Computed values

## F₂NbO₄V in P1, #1
r2SCAN+rVV10 results
formation energy: -2.89 eV per atom

## Bi₂FeO₅ in P2₁, #4
r2SCAN+U+rVV10 results
density: 8.53 g/cm³
states at Fermi level: 0.245 per eV per atom

## Fe₂HfPt₅ in P4/mmm, #123
r²SCAN results
mass that the first step takes up as S: 12.7 %

## Co₂In₂Si₃ in P-3m1, #164
r²SCAN results
formation energy: -0.27 eV per atom

## Pr2NiO4 in P42/ncm, (112) surface
r2SCAN+U results
surface energy: 1.15 J/m²

## FeF3 in C2/m
r2SCAN+U results
formation energy: -2.40 eV per atom
expt.: FeF3 (R-3c): formation enthalpy = -1042.3 kJ/mol (298 K)

## F₆GeRb₂ in Immm, #71
a fit to the RPA's screening (on r2SCAN's bands) results
inverse range of the screening: 1.39 Å⁻¹

## CrInMo₂O₆ in R3, #146
r2SCANh results
net magnetic moment: 0.30 μB per atom

## SrLa3Ni2N4 in Amm2
GGA-PBEsol results
shear modulus: 51 GPa
Young's modulus: 133 GPa

## Cd₂MnO₄ in Pbam, #55
r2SCAN+U results
calculated band gap: 1.22 eV

## TiVMoSe5 in P21/m
r2SCAN+rVV10 results
formation energy: -1.01 eV per atom

## Fe4N in Cmce
r²SCAN results
largest atomic moment: 3.12 μB
magnetisation: 2.32 T
size of the spin polarisation at Fermi level: 59 %
lead of parallel spins over the best other order: 34 meV per magnetic atom
expt.: Fe4N (Pm-3m): saturation magnetisation = 1.75 T (293 K); Fe4N (perovskite type, Pm-3m): ordered moment = 3 μB (for Fe, Fe(e) site)

## CoFeGaNb in F-43m, #216
r²SCAN results
formation energy: -0.23 eV per atom

## BaGe₂O₄ in P2₁/c, #14
r²SCAN results
density: 4.37 g/cm³
energy above competing phases: 64 meV/atom
cohesive energy: 5.15 eV/atom

## ordered Sr₀.₅Ca₀.₅S in I4₁/amd, #141
HSE results
calculated least direct gap: 3.45 eV

## SrV3Si2 in C2/m
r²SCAN results
formation energy: -0.45 eV per atom